{"formula": "NiMoO3", "sg": "R-3", "case": "+2% biaxial strain in the (0001) plane, other dimensions held", "xc": "PET-OMat-S (machine-learned potential)", "remark": "doubtful: it relaxed to a cell whose proportions differ from the given one's by over 8%", "elastic strain energy [meV per atom]": 10.48, "mean biaxial stress (tension positive) [GPa]": 7.192}
{"formula": "Zr2Pt2GaAl", "sg": "P-6m2", "xc": "PBEsol", "V/N [Å³/atom]": 16.8}